| Formula | Space group | Functional | Volume per atom [A^3/atom] |
|---|---|---|---|
| Ba5Sc6O14 | Cmc21 | r2SCAN meta-GGA | 18.4 |